formula  symmetry  functional  result
Bi2 C6 In3 Ta1 Zr6  P2/m, no. 10  r2SCAN+rVV10  density 8.16 g/cm^3; energy above the lowest-energy combination of other phases 28 meV per atom; cohesive energy 6.48 eV/atom; DOS at the Fermi level 0.28 per eV per atom
Bi2 Co4 Ni5 S8  C2/m, no. 12  r2SCAN+rVV10  density 7.08 g/cm^3; energy above the lowest-energy combination of other phases 82 meV per atom; cohesive energy 4.27 eV/atom; DOS at the Fermi level 0.35 per eV per atom
Mo7 Pb1 Tc2  P4/nmm, no. 129  GGA-PBEsol  density 10.94 g/cm^3; energy above the lowest-energy combination of other phases 68 meV per atom; DOS at the Fermi level 0.61 per eV per atom
Zr6Pd16Si7  R3m  r²SCAN  density 8.91 g/cm^3; energy above the lowest-energy combination of other phases 178 meV per atom; cohesive energy 5.27 eV/atom; DOS at the Fermi level 0.47 per eV per atom
Hf11 N12  R-3m, no. 166  r2SCAN+rVV10  density 13.15 g/cm^3; energy above the lowest-energy combination of other phases 63 meV per atom; cohesive energy 7.63 eV/atom; DOS at the Fermi level 0.11 per eV per atom
Mg3Te2Se  Cc  r2SCAN+rVV10  density 3.67 g/cm^3; energy above the lowest-energy combination of other phases 18 meV per atom; cohesive energy 3.35 eV/atom
SrEr2Te4  R-3m  r2SCAN+rVV10  density 6.42 g/cm^3; energy above the lowest-energy combination of other phases 71 meV per atom
Be1 Hg1 Te2  I-42d, no. 122  r2SCAN+rVV10  density 6.92 g/cm^3; energy above the lowest-energy combination of other phases 38 meV per atom; cohesive energy 2.68 eV/atom
B5 Nb2 Pt1 Re1  P-3m1, no. 164  r²SCAN  density 11.20 g/cm^3; energy above the lowest-energy combination of other phases 178 meV per atom; cohesive energy 6.82 eV/atom; DOS at the Fermi level 0.39 per eV per atom
Co3Ni4ZnGa4  P3m1  r²SCAN  density 8.90 g/cm^3; energy above the lowest-energy combination of other phases 44 meV per atom; cohesive energy 4.05 eV/atom; DOS at the Fermi level 0.54 per eV per atom
LaMoSbO6  P21/m  r²SCAN  density 4.82 g/cm^3; cohesive energy 5.68 eV/atom
Mg2V2C  P-3m1  DFT-LDA  density 3.78 g/cm^3; energy above the lowest-energy combination of other phases 90 meV per atom; DOS at the Fermi level 0.65 per eV per atom